Computed values

PBEsol run on CsRbCaBrI3 (space group Imm2) (remark: doubtful) finished: hole mass (harmonic mean over directions) = 1.673 m_e
LDA run on SrCaNI (space group R-3m) (remark: doubtful) finished: hole mass (harmonic mean over directions) = 0.580 m_e